Calculated properties

1. InGaZnO4 quenched into the amorphous state at 3 K ps⁻¹, O atom (bonded to 1 In and 2 Ga; 3.86 Å from the defect) at an O vacancy (charge +2; the missing O was bonded to 1 In, 1 Ga and 1 Zn; nearest metals Zn at 2.3 Å, Zn at 2.8 Å, Ga at 3.0 Å, Ga at 3.0 Å and In at 3.2 Å): r2SCAN meta-GGA (remark: not checked against measurements; a learned potential made the glass; without the cell's charged background, about 0.2 eV higher per unit of positive charge; with the core hole its sign may differ) initial-state O 1s binding-energy shift (relative to its element's mean in the defect-free film) 0.38 eV, initial-state O 1s binding-energy shift (relative to the same atom without the defect) 0.12 eV